DFT results

Calculations on an In atom (bonded to 6 O; 3.02 Å from the defect) at interstitial H (charge -1; as H on metal; nearest metals In at 1.9 Å, In at 2.0 Å, In at 2.8 Å, In at 3.0 Å and In at 3.3 Å) in amorphous-phase In₂O₃ with r2SCAN (remark: not checked against measurements; a learned potential made the glass; usually not the lowest form at this charge; without the cell's charged background, about 0.2 eV higher per unit of positive charge; with the core hole its sign may differ) yield an initial-state chemical shift of the In 1s binding energy from its mean in the defect-free film of 0.13 eV and a ΔE_B(In 1s, initial state) with respect to the same site in the defect-free cell of -0.11 eV.

Calculations on an In atom (bonded to 4 O; 3.63 Å from the defect) at an O vacancy (charge 0; the missing O was bonded to 3 In; nearest metals In at 1.8 Å, In at 1.9 Å, In at 2.2 Å, Zn at 3.4 Å and Zn at 3.5 Å) in amorphous indium-zinc oxide (5:1 In:Zn) with r2SCAN (remark: not checked against measurements; a learned potential made the glass; it may ionize in a larger cell; includes a lasting rearrangement of the glass; with the core hole its sign may differ) yield an initial-state chemical shift of the In 1s binding energy from its mean in the defect-free film of 0.35 eV and a ΔE_B(In 1s, initial state) with respect to the same site in the defect-free cell of -0.01 eV.

With r2SCAN, we obtain for an In atom (bonded to 5 O; 2.77 Å from the defect) at interstitial H (charge -1; as a hydroxyl; nearest metals In at 2.5 Å, In at 2.6 Å, In at 2.8 Å, In at 3.0 Å and In at 3.3 Å) in amorphous indium-gallium oxide (3:1 In:Ga) (remark: not checked against measurements; a learned potential made the glass; it may ionize in a larger cell; metals trap two of the electrons, and in HSE06 such forms are almost never as stable as charge +1; without the cell's charged background, about 0.2 eV higher per unit of positive charge; with the core hole its sign may differ) an initial-state chemical shift of the In 1s binding energy from its mean in the defect-free film of 0.04 eV and a ΔE_B(In 1s, initial state) with respect to the same site in the defect-free cell of 0.08 eV.

Calculations on an In atom (neighbours O at 2.12, 2.14, 2.15, 2.20, 2.21 and 2.22 Å; nearest metal Ga at 3.15 Å; 2.69 Å from the defect) at interstitial H (charge +1; as a hydroxyl; nearest metals In at 2.5 Å, In at 2.7 Å, Ga at 2.7 Å, In at 2.7 Å and In at 2.9 Å) in amorphous indium-gallium oxide (2:1 In:Ga) with r2SCAN (remark: not checked against measurements; a learned potential made the glass; without the cell's charged background, about 0.2 eV higher per unit of positive charge; with the core hole its sign may differ) yield an initial-state chemical shift of the In 1s binding energy from its mean in the defect-free film of 0.28 eV and a ΔE_B(In 1s, initial state) with respect to the same site in the defect-free cell of 0.44 eV.